{"formula": "P42/nmc-phase Hf0.5Zr0.5O2 whose cation sites are 6.25% La and whose anion sites are 3.12% F", "case": "fully relaxed Hf15Zr15La2O62F2 supercell, one special quasi-random structure", "xc": "HSE06", "remark": "the same calculation in r2SCAN+rVV10 missed its lab check; the tetragonal cell is distorted, and is tetragonal only on average", "mean static k value at fixed strain": 48.7, "minimum principal static dielectric constant (clamped, constant strain)": 19.7, "intermediate principal static dielectric constant (strain-clamped)": 52.7, "ε_max^S (static, largest principal value)": 73.7}
{"formula": "tetragonal P42/nmc HfO2 with Lu substituting 12.5% of the cation sites and charge-compensating vacancies on 3.12% of the O sites", "case": "fully relaxed Hf28Lu4O62 supercell, one special quasi-random structure", "xc": "r²SCAN+rVV10", "remark": "this method missed its lab check; the tetragonal cell is distorted, and is tetragonal only on average", "mean static k value at fixed strain": 36.0, "minimum principal static dielectric constant (clamped, constant strain)": 21.7, "intermediate principal static dielectric constant (strain-clamped)": 35.1, "ε_max^S (static, largest principal value)": 51.0}